First-principles data

1. RhCl(PF₃)₂* on Cl-precovered Rh(111), 6.4 Cl nm⁻², slab area 1.57 × 10⁻¹⁴ cm² per cell: RPBE//rev-vdW-DF2 (remark: the same calculation in rev-vdW-DF2 missed its lab check on clean surfaces; it may split as it lands) change in adsorption energy from the clean surface (positive if weaker) 1.63 eV
2. CO₂* on O-precovered Ru(0001), 5.9 O nm⁻², slab area 1.02 × 10⁻¹⁴ cm² per cell: RPBE//rev-vdW-DF2 (remark: the same calculation in rev-vdW-DF2 missed its lab check on clean surfaces; it binds differently on the clean surface) change in adsorption energy from the clean surface (positive if weaker) -0.20 eV